Calculated properties

At the rev-vdW-DF2 level, single Ru atom on S-deficient freestanding monolayer 1H-NbS2, one S atom removed from the top surface (remark: not checked against measurements; a trap on the path costs more to leave; from below, a trap on the path costs more to leave) shows a barrier to pass through the sheet from where it lands (from above) of 1.62 eV and a barrier to pass through the sheet from where it lands (from below) of 1.43 eV. At the rev-vdW-DF2 on r2SCAN+rVV10 geometries level, one P atom on free-standing monolayer h-BN with a single N vacancy (the relaxed defect's two sides differ, and one is called the upper) (remark: r2SCAN+rVV10 missed the one such barrier measured; only between two bound sites, not for getting free; leaving the opening costs more; partly strain, at r2SCAN+rVV10's lattice constant) shows a barrier to pass through the sheet from where it lands (from above) of 2.31 eV and a barrier to pass through the sheet from where it lands (from below) of 2.31 eV. At the rev-vdW-DF2 on r2SCAN+rVV10 geometries level, one Cu atom on free-standing pristine monolayer h-BN, at 6% biaxial tension (remark: not checked against measurements) shows a barrier to pass through the sheet from where it lands of 4.11 eV. According to rev-vdW-DF2 on r2SCAN+rVV10 geometries, one K atom on freestanding graphene with a single C vacancy surrounded by 3 substitutional N atoms in place of its rim atoms (remark: not checked against measurements; assumes that the spin changes freely) has a barrier to pass through the sheet from where it lands of 8.13 eV. At the r2SCAN+rVV10 level, lone zinc adatom on suspended monolayer 1H-WS2 with one oxygen dopant replacing an S atom of the upper face (remark: not checked against measurements) shows a barrier to pass through the sheet from where it lands (from above) of 6.18 eV and a barrier to pass through the sheet from where it lands (from below) of 6.03 eV. At the r2SCAN+rVV10 level, one Sr atom on suspended graphene with a tetravacancy of one C and its three nearest neighbours, mono-H-terminated at all 6 rim atoms (remark: not checked against measurements; leaving the opening costs more) shows a barrier to pass through the sheet from where it lands of 0.91 eV. According to HSE06+rVV10 on r2SCAN+rVV10 geometries, one Ir atom adsorbed on 2% biaxially tensile-strained free-standing monolayer h-BN with a single B vacancy (remark: not checked against measurements; leaving the opening costs more) has a barrier to pass through the sheet from where it lands of 1.75 eV. According to r2SCAN+rVV10, isolated Cu atom on a suspended pristine 1T-PtSe2 monolayer (remark: not checked against measurements) has a barrier to pass through the sheet from where it lands of 1.20 eV and a barrier to pass through the sheet from its deepest site of 1.27 eV. At the RPBE on rev-vdW-DF2 geometries level, one gallium atom on an unsupported, defect-free monolayer of 1H-TaS2 (remark: not checked against measurements) shows a barrier to pass through the sheet from where it lands of 4.74 eV. According to RPBE on r2SCAN+rVV10 geometries, one Ga atom on free-standing monolayer h-BN with a single B vacancy (remark: not checked against measurements; leaving the opening costs more) has a barrier to pass through the sheet from where it lands of 0.72 eV. At the RPBE on r2SCAN+rVV10 geometries level, lone hafnium adatom on suspended monolayer 1H-MoS2 with one oxygen dopant replacing an S atom of the upper face (remark: not checked against measurements; from below, a trap on the path costs more to leave; assumes that the spin changes freely) shows a barrier to pass through the sheet from where it lands (from above) of 3.10 eV and a barrier to pass through the sheet from where it lands (from below) of 1.67 eV. At the rev-vdW-DF2 on r2SCAN+rVV10 geometries level, one Mg atom on free-standing monolayer 1H-MoSe2 with two Se vacancies, one in each face and as close as they can be (remark: not checked against measurements) shows a barrier to pass through the sheet from where it lands of 2.22 eV. According to HSE06+rVV10 on r2SCAN+rVV10 geometries, one Cu atom on a free-standing trigonal-prismatic (1H) WS2 monolayer with two adjacent S top-bottom pairs missing (remark: not checked against measurements) has a barrier to pass through the sheet from where it lands of 2.16 eV. At the RPBE on r2SCAN+rVV10 geometries level, single Ta atom on freestanding InSe monolayer with one Se vacancy in the top Se layer (remark: not checked against measurements; may not be converged; a trap on the path costs more to leave; from below, a trap on the path costs more to leave) shows a barrier to pass through the sheet from where it lands (from above) of 0.51 eV and a barrier to pass through the sheet from where it lands (from below) of 0.99 eV. According to r2SCAN+rVV10, an Re atom adsorbed on divacancy-defective free-standing graphene (remark: not checked against measurements; leaving the opening costs more) has a barrier to pass through the sheet from where it lands of 1.54 eV. According to HSE06+rVV10 on r2SCAN+rVV10 geometries, one Nb atom on free-standing monolayer 1H-MoSe2 with two Se vacancies, one in each face and as close as they can be (remark: not checked against measurements; leaving the opening costs more) has a barrier to pass through the sheet from where it lands of 2.03 eV.